Calculated properties

* SrNi<sub>2</sub>Sb<sub>2</sub> (space group P4/nmm), neutral nickel vacancy (V<sub>Ni</sub>) (4-fold site), supercell size: 30 atoms: MS0 average DOS within approximately ±0.4 eV of the Fermi level 0.559 states/eV per atom
* AlB2-type hafnium diboride (space group P6/mmm), substitutional chromium on the hafnium site (Cr<sub>Hf</sub>), 12.5% Cr doping: rVV10 average DOS within approximately ±0.4 eV of the Fermi level 0.217 states/eV per atom